Computed values

formula & system & theory & remark & result \\
\hline
SiO$_2$ on InGaZnO$_4$ (both amorphous) & O atom (bonded to 3 Si at 1.76 to 1.81 Å; 4.7 Å from the defect's centre; 5.7 Å into the amorphous SiO2 from the interface) at an O vacancy (charge +2; 3.0 Å into the amorphous SiO2 from the interface) in a stack & PBEsol ΔSCF on HSE06 geometries & atoms' shifts narrowly missed their lab check; one small model of the interface; includes a wider rearrangement of the stack; atoms move off their sites & final-state (screening) part of the O 1s shift (relative to the same atom without the defect) -0.33 eV \\
SiO$_2$ on the (0001) and (000-1) surfaces of 4H-SiC & O atom (bonded to 1 H at 0.98 Å and 2 Si at 1.76 Å; 4.2 Å from the defect's centre; 4.3 Å into the amorphous SiO2 from the interface at the Si face (0001) of 4H-SiC) at an O vacancy (charge +2; 3.8 Å into the amorphous SiO2 from the interface at the C face (000-1) of 4H-SiC) in a stack & PBEsol ΔSCF on HSE06 geometries & atoms' shifts narrowly missed their lab check; one small model of the interface; atoms move off their sites & final-state (screening) part of the O 1s shift (relative to the mean line inside the amorphous SiO2 without the defect) 0.10 eV \\
hydroxylated wurtzite ZnO(0001), with 5.6 bridging OH per nm² & surface O atom (bonded to H and 2 Zn; accepting an H bond from N; 0.3 Å above the adsorbate-free surface's top heavy atom; one of 2 alike) beside intact adsorbed aniline, coverage 0.92 per nm² & r2SCAN ΔSCF on r2SCAN+rVV10 geometries & the slab has an unscreened polarization field; a bond of the surface opens & final-state (screening) part of the O 1s shift (relative to the substrate's own line) 1.03 eV \\
interface model of orthorhombic Hf$_{0.5}$Zr$_{0.5}$O$_2$(100) on a-SiO$_2$ & O atom (bonded to 1 Si at 1.61 Å, 1 Zr at 2.07 Å and 1 Hf at 2.46 Å; 0.5 Å from the defect's centre; 0.1 Å into the orthorhombic Hf0.5Zr0.5O2 from the interface) at an O vacancy (charge +2; 0.3 Å into the orthorhombic Hf0.5Zr0.5O2 from the interface) in a stack & PBEsol ΔSCF on HSE06 geometries & atoms' shifts narrowly missed their lab check; one small model of the interface; the alloy is an ordered stand-in; includes a wider rearrangement of the stack; atoms move off their sites; the defect has rebonded away from its first site & final-state (screening) part of the O 1s shift (relative to the mean line inside the orthorhombic Hf0.5Zr0.5O2 without the defect) 0.69 eV \\